Simulation summary

the reaction Ru(Me-amd)* + H* → Ru* + HMe-amd* on Ru(10-15), HMe-amd: N,N'-dimethylacetamidine, Me-amd: N,N'-dimethylacetamidinate by optB88-vdW//rev-vdW-DF2 (remark: the same calculation in rev-vdW-DF2 missed its lab check; the saddle is only one stage's, and another may be higher; DFT didn't follow the whole path) -> transition-state energy relative to the separately adsorbed reactants 1.70 eV
step in which adsorbed MoH2 and adsorbed H react to give adsorbed MoH and adsorbed H2 on Mo(110) by rev-vdW-DF2 (remark: this method missed its lab check; only an estimate, as no saddle converged) -> transition-state energy relative to the separately adsorbed reactants 1.20 eV